crystal, space group, functional, energy above this phase of the most stable alternative polymorph from a structure search [meV/atom]
HgGeN2, "Pna21, orthorhombic", "a search for other structures (r2SCAN, from learned potentials' guesses)", -162